First-principles data

With TASK, we obtain for VO(PO4) (space group Cmcm) a calculated TASK band gap indirectness (E<sub>dir</sub> − E<sub>g</sub>) of 0.01 eV. Calculations on In<sub>2</sub>Ca<sub>2</sub>O<sub>5</sub> (space group Pnma, No. 62) with TASK yield a calculated TASK band gap indirectness (E<sub>dir</sub> − E<sub>g</sub>) of 0.00 eV.